Calculated properties

Q: What does r2SCAN+rVV10 give for Rb4YAc3Se8 in R-3m?
A: The 4p-projected electron count per Rb site in the occupied bands is 6.0, the occupied Rb 4p band centre relative to the VBM is -10.07 eV, the 4d-projected electron count per Y site in the occupied bands is 1.6, the 6d-projected electron count per Ac site in the occupied bands is 1.8, the 5f-projected electron count per Ac site in the occupied bands is 0.5 and the occupied Ac 5f band centre relative to the VBM is -1.90 eV.

Task: estimate the r2SCAN result for Rb3Tl3SnO8 in R-3m.
Answer: 4p-projected electron count per Rb site in the occupied bands 5.9, occupied Rb 4p band centre relative to the VBM -9.80 eV, 6s-projected electron count per Tl site in the occupied bands 0.8, occupied Tl 6s band centre relative to the VBM -4.88 eV, 6p-projected electron count per Tl site in the occupied bands 0.7 and occupied Tl 6p band centre relative to the VBM -2.49 eV